r2SCAN+rVV10 gives the etch step (*Ge)(*GeH)(*Si)SiH + HCl(g) → (*GeH)(*Si)SiHCl + *GeH (HCl breaking the Si-Ge back bond) on (2×1)-reconstructed Si0.5Ge0.5(100) surface with each dimer atom terminated by one hydrogen atom (1.22 nm² surface cell, reaction at Si breaking its 2.40 Å bond, initial-state bond distances 1.49 Å (H), 2.36 Å (Si), 2.40 Å (Ge) and 2.45 Å (Ge)) (remark: not checked against measurements; one random arrangement of the alloy) an adsorption energy before reaction (negative if bound) of -0.20 eV and a reaction energy (from the separated reactants to the product) of -0.08 eV.